Simulation summary

| Formula | System | Method | Remark | Length of the shortest cobalt–cobalt bond [Å] | Upper end of the Co–Co bond-length range [Å] | Co–P bond length to the adsorbate [Å] |
|---|---|---|---|---|---|---|
| uncovered (0001) face of cobalt | surface Co atom (bonded to 9 Co, and to P of the adsorbate; level with the adsorbate-free surface's top heavy atom; one of 3 alike) beside reacted PCl3 (split into P (on Co) and 3 × Cl (on Co)), adsorbed at an areal density of 1.19/nm² | r2SCAN+rVV10 | other products may be lower | 2.38 | 2.59 | 2.17 |